First-principles data

Q: What does optB88-vdW give for Sr4As3PF4 (space group Cm) (remark: doubtful: it includes the strain energy of another functional's geometry)?
A: The ΔH_mix relative to SrAsF (Cmcm) and SrPF (Cmcm) is 4.660 meV atom⁻¹.